Simulation summary

aqueous-phase [Ti(C$_6$H$_5$O)(OH)(H$_2$O)$_4$]2+, octahedral, singlet, ligand bound by 1 phenolic O; ligand, in any protonation state: phenolate
functional: B3LYP-D4/C-PCM with no outer waters
r(Ti–O_phenolic): 1.763 Å
Ti–O(hydroxo) bond length: 1.789 Å
shortest titanium–water bond length: 2.075 Å
max. titanium–water bond length r(Ti–O$_w$): 2.146 Å